Simulation summary

According to r²SCAN, LiBe4P3 [Cmcm] has a net magnetization of 0.00 μ_B/atom.

At the r²SCAN level, CdMoS₂ [No. 187] shows a net magnetization of 0.00 μ_B/atom.

According to r²SCAN, NaTiHg [No. 2] has a net magnetization of 0.00 μ_B/atom.

According to r²SCAN, Y5B2 [P-6m2] (remark: the magnetic order is undecided) has a net magnetization of 0.05 μ_B/atom.

According to r2SCAN+U, MnRuO3 [R-3] has a net magnetization of 0.60 μ_B/atom.

At the r²SCAN level, WOsSi₃ [No. 107] shows a net magnetization of 0.00 μ_B/atom.

According to r²SCAN, ZnCr₄N₅ [No. 87] has a net magnetization of 0.00 μ_B/atom.

At the r2SCAN+rVV10 level, OsS2 [Pnnm] shows a net magnetization of 0.00 μ_B/atom.